First-principles data

According to DFT (PBEsol), BaCa2Mg in C2/m has a mean density of states in a window of roughly ±0.4 eV centred on EF of 1.133 states/eV per atom. According to HSE06 hybrid DFT, ZrRhAu in I4mm has a mean density of states in a window of roughly ±0.4 eV centred on EF of 0.405 states/eV per atom. According to r2SCAN+D3(BJ), the Cl_Se defect (site 2 of 4) in Hf2ZrSnSe8 in P2/m (on 1 of 16 sublattice sites) has a mean density of states in a window of roughly ±0.4 eV centred on EF of 0.134 states/eV per atom. At the vdW-DF3-opt2 level, Mg2ZrAu2Ga2 in C2/m shows a mean density of states in a window of roughly ±0.4 eV centred on EF of 0.436 states/eV per atom. According to v2-sregTM, La2Rh3Zn in P63/mmc has a mean density of states in a window of roughly ±0.4 eV centred on EF of 0.597 states/eV per atom. At the DFT-LDA level, Ti2VSi2Ge in Cmmm shows a mean density of states in a window of roughly ±0.4 eV centred on EF of 0.697 states/eV per atom. According to PBEsol+SOC, AgGaSn2 in P4/mmm has a mean density of states in a window of roughly ±0.4 eV centred on EF of 0.387 states/eV per atom. At the r2SCAN+rVV10 level, the neutral Ti_Al defect (next to 10 Al and 2 Ti) in TiAl7 in Fm-3m (supercell of 32 atoms) shows a mean density of states in a window of roughly ±0.4 eV centred on EF of 0.537 states/eV per atom. According to HSE06 hybrid DFT, Nb3B4 in Immm has a mean density of states in a window of roughly ±0.4 eV centred on EF of 0.247 states/eV per atom. At the DFT (PBEsol) level, Zn substituting for Al (site 6 of 10) in Ag3Al5 in P3m1 (10% Zn) shows a mean density of states in a window of roughly ±0.4 eV centred on EF of 0.347 states/eV per atom. According to SOGGA, RhPtAl2 in P4/mmm has a mean density of states in a window of roughly ±0.4 eV centred on EF of 0.293 states/eV per atom, a polycrystalline shear modulus in the Voigt-Reuss-Hill approximation of 99.54 GPa, a polycrystalline Young's modulus (Hill) of 258.8 GPa, a polycrystalline Poisson's ratio ν (Hill average) of 0.300, a polycrystalline longitudinal sound velocity of 5.696 km s⁻¹ and an aggregate shear-wave velocity VS of 3.046 km s⁻¹. According to r2SCAN meta-GGA, C15 ScAl2 in Fd-3m has a mean density of states in a window of roughly ±0.4 eV centred on EF of 0.500 states/eV per atom.